DFT results

Calculations on S on O's site next to Sr on Hf's site in monoclinic HfO2 (space group P21/c) (in its lowest form at each charge) with r²SCAN (remark: not checked against measurements) yield a lowest eigenvalue of the elastic dipole tensor in charge state -2, with the Fermi level at the VBM (positive for lattice expansion) of 10.3 eV, a middle eigenvalue of the elastic dipole tensor, charge state -2, EF at the valence band maximum (positive for lattice expansion) of 29.4 eV and a P1 in the -2 charge state for EF = Ev (elastic dipole principal values ordered P1 ≥ P2 ≥ P3, positive for dilatation of the crystal) of 40.6 eV.